ordered CsZnAs0.5P0.5 (P-6m2, hexagonal) by r²SCAN0 => calculated min. direct gap 1.988 eV, median optical excitation energy 5.361 eV
ordered Al2S2Te0.5Se0.5 (Cm, monoclinic) by r²SCAN+D3(BJ) => calculated min. direct gap 1.611 eV
ordered Ta0.5Nb0.5I3Br (C2, monoclinic), under uniaxial strain of +1.5% in the [010] direction, other dimensions fixed by HSE06+D3 => calculated min. direct gap 1.140 eV, total energy per atom referenced to zero strain 1.506 meV/atom, applied uniaxial stress (σ > 0 for tension) 0.942 GPa
B6P5As (Cm, monoclinic), +3.38% shear, axes [001] and [010] by BEEF-vdW => calculated min. direct gap 1.511 eV